Simulation summary

## GeTe (space group Cmcm)
r²SCAN+rVV10 results
remark: doubtful: two programs disagree under rev-vdW-DF2
lattice constant b: 14.73 Å

## Sr2CN2F2 (space group P-3m1), +1% uniaxial strain along [1-100], other dimensions held
optB88-vdW results
lowest ω_opt(Γ) (< 0 if imaginary): 69.41 1/cm

## CaCu₂SiP (space group I4mm)
DFT (PBEsol) results
electrical resistivity at 300 K: 11 μΩ-cm

## y-Y₂Si₂O₇
SOGGA11 results
remark: doubtful: it includes the strain energy of another functional's geometry
enthalpy of formation: -2.9 eV/atom

## δ′-Ti2N (space group I41/amd), +1% biaxial strain in the (001) plane
HSE06 hybrid DFT results
mean density of states in a window of roughly ±0.2 eV centred on E_F: 0.281 states/eV per atom
total energy per atom referenced to zero strain: 3.870 meV/atom
mean in-plane normal stress in the tension-positive convention: 4.882 GPa

## CdGaAsTe (space group R3m)
HSE06 hybrid DFT results
lowest ω_opt(Γ) (< 0 if imaginary): 40.62 1/cm

## InAl₂P₂As (space group Cm)
DFT-LDA results
remark: doubtful: it includes the strain energy of another functional's geometry
enthalpy of formation: -0.4 eV/atom

## SrLaNi₂Sb₂ (strontium lanthanum nickel antimonide) (space group P3̄m1)
HSE06 hybrid DFT results
mean atomic volume: 24 Å³/atom

## Sr₃Zn₃BiAs₂H₃ (space group R3), at 2.5 GPa
HSE06 hybrid DFT results
remark: without LO-TO splitting
highest phonon wavenumber at q = 0 (without LO–TO splitting): 1257 1/cm

## NdHI₂ (space group P6₃/mmc), on the lattice of LaHI2
rVV10+SOC results
net magnetic moment μ: 0.7 μ_B/atom

## TiSiO₄ (space group C222₁)
WC results
remark: doubtful: it includes the strain energy of another functional's geometry
enthalpy of formation: -2.9 eV/atom

## hexagonal Ga₂S₃, +2% biaxial strain in the (11-20) plane, other dimensions held
DFT (PBEsol) results
calculated lowest direct band-gap energy E_dir: 1.638 eV
experimental value: unstrained Ga2S3 (α, monoclinic, Cc): optical gap = 3.44 eV